LuPb2 (space group I4/mmm), (100) surface, 9.6 Å film
functional: vdW-DF2
remark: doubtful: it includes the strain energy of another functional's geometry
γ_surf: 0.61 J m⁻²